* SrLa2O4 (No. 62): DFT (r2SCAN) energy offset between the first and second valence bands 0.00 eV
* CaFeB4 (No. 65): DFT (r2SCAN) DOS at the Fermi level 0.040 per eV per atom